r2SCAN+rVV10//rev-vdW-DF2 gives the reaction cyclo[C(CH2CH3)CH2CH2CH2CHCH]* → cyclo[C(CH2CH3)CH2CH2CHCHCH]* + H* on Mo(321) (remark: the same calculation in rev-vdW-DF2 missed its lab check) an activation barrier from the adsorbed reactant of 0.61 eV. RPBE//rev-vdW-DF2 predicts that scission of surface-bound CH₃C(O)₂CHC(C)O into surface-bound CH₃C(CH)(O)O and CCO on Ru(101̄1) has an activation barrier from the adsorbed reactant of 0.95 eV. rev-vdW-DF2 predicts that the dissociation of SiOC(CH₃)(CHC(CH₃)(O))* into acac* and Si* on Rh(111) (acac: acetylacetonate) (remark: this method missed its lab check) has an activation barrier from the adsorbed reactant of 0.75 eV.